crystal & functional & remark & electronic reaction energy [eV] & reaction free energy with each gas at 1 bar (200 °C) [eV] & reaction free energy with each gas at 1 bar (300 °C) [eV] & reaction free energy with each gas at 1 bar (400 °C) [eV] \\
\hline
reaction RuH2(PF3)4(g) + 2 O2(g) → Ru(s) + 4 POF3(g) + H2(g) & optB88-vdW//rev-vdW-DF2 & this method missed its lab check, putting depositions too far uphill & -8.95 & -10.06 & -10.28 & -10.49 \\
reaction MoHCp(CO)3(g) + 1/4 CH3CH(CH3)OH(g) → Mo(s) + 1/4 CH3C(CH3)O(g) + 13/8 CH2CHCCH(g) + 3/2 CO2(g) & r²SCAN+rVV10//rev-vdW-DF2 & this method missed its lab check, putting depositions too far uphill & 3.19 & 1.47 & 1.12 & 0.78 \\